* elementary step SiH(CH3)3(ad) → Si(CH3)3(ad) + H(ad) on acac-modified Mo(110) (ligand density 2.3 nm⁻²), 1.75 nm² cell, acac: acetylacetonate: RPBE//rev-vdW-DF2 (remark: the layer has a lower arrangement that the search missed; the clean surface's value is doubtful; the clean surface's cell may differ in width) energy of the transition state less that on the clean surface, both relative to the gas 1.06 eV
* the reaction Ir(CH2CHCH2)3* + O* → Ir(CH2CHCH2)2(CH2CHCH)* + OH* on Ir(211) precovered with 7.7 O per nm², 1.82 nm² cell: RPBE//rev-vdW-DF2 (remark: a lower path, on which other bonds change too, may exist; it binds differently on the clean surface; the clean surface's cell may differ in width) energy of the transition state less that on the clean surface, both relative to the gas 5.04 eV
* reaction Ru(cymene)(tmm)* + O* → Ru(cyclo[C(CH(CH3)2)CHCHC(CH2)CHCH])(tmm)* + OH* on Ru(0001) precovered with 5.0 O per nm², 1.59 nm² cell, cymene: p-cymene, tmm: trimethylenemethane: RPBE//rev-vdW-DF2 (remark: the clean surface's cell may differ in width) energy of the transition state less that on the clean surface, both relative to the gas 0.60 eV
* reaction Rh(EtCp)(chd)* + O* → Rh(cyclo[CH2CHCHCHCHCH])(EtCp)* + OH* on Rh(111) precovered with 7.6 O per nm², 1.57 nm² cell, chd: 1,3-cyclohexadiene: rev-vdW-DF2 (remark: this method missed its lab check on clean surfaces' barriers; the layer has a lower arrangement that the search missed; the search may have missed a lower arrangement of the layer; it binds differently on the clean surface; the clean surface's cell may differ in width) energy of the transition state less that on the clean surface, both relative to the gas 0.56 eV